Calculated properties

When Mg2SnPbPAs3 (P1) is calculated with PET-OMAD-S (machine-learned potential), the average volume per atom is 27.5 Å3/atom. When SbGaSO6 (P312) is calculated with r²SCAN+D3(BJ), the average volume per atom is 10.8 Å3/atom.